Crystal; Case; Theory; Remark; log₁₀ of the first-order rate constant for reaction from the adsorbed state, in s⁻¹, at 100 °C; log₁₀ of the first-order rate constant for reaction from the adsorbed state, in s⁻¹, at 200 °C; log₁₀ of the first-order rate constant for reaction from the adsorbed state, in s⁻¹, at 300 °C; log₁₀ of the first-order rate constant for reaction from the adsorbed state, in s⁻¹, at 400 °C
Si(100)-(2×1), with one H on each dimer atom; reaction Si-H* + SiH3(NiPr2) → Si-SiH3* + HNiPr2 (ligand exchange on a hydrogen-ended surface), 1.18 nm² cell; transition-state theory on ωB97M-V//r²SCAN+rVV10 with a CCSD(T) cluster correction; not checked against measurements; -3.8; -0.4; 1.8; 3.3
low-cristobalite SiO2(101) with 4.9 single silanol groups per square nanometre; "reaction O-SiH2(NHtBu)* + H2O + H2O → O-SiH2(OH)* + tBuNH2 + H2O (co-reactant's ligand exchange; following O-H* + SiH2(NHtBu)2 → O-SiH2(NHtBu)* + tBuNH2; the grafted Si is bonded to one O of the surface), 1.63 nm² cell"; transition-state theory on HSE06-D3(BJ)//r²SCAN+rVV10; "r2SCAN+rVV10 missed its lab check on barriers; a higher saddle may lie on the way; a lower path may exist; the products lie above the transition state"; -0.9; 1.6; 3.3; 4.4